With PW91, we obtain for the (010) surface of M'-YTaO4 (space group P2/c) (10.8 Å film) a surface energy of 0.7 J/m2.
With GGA-PBEsol, we obtain for the (0001) surface of α-quartz GeO2 (space group P3221) (5.7 Å film) an ionization energy of 8.1 eV.
With GGA-PBE, we obtain for a (110) slab of ScAg (thickness ≈ 10 Å) a density of states within about 0.2 eV of the Fermi level of 1.080 states/eV per atom.
Calculations on a 2D sheet of rucklidgeite (PbBi$_{2}$Te$_{4}$) (2L) with r2SCAN+rVV10 yield a cleavage energy of 0.3 J/m2.